Calculated properties

Fe5Ir in P4/mmm, (101) surface, 10.7 Å film by DFT-PBEsol => DOS near EF (about ±0.2 eV) 1.111 states/eV per atom, spin polarization near the Fermi level 3.46 %, maximum local spin moment 2.923 μ_B
rhombohedral MgY2GeO6 in R-3, no. 148, neutral Ge_Mg, cell size N_atoms = 40 by DSH => computed max. energy gap near EF 4.804 eV, computed energy of the lowest unoccupied state relative to the highest occupied state 4.804 eV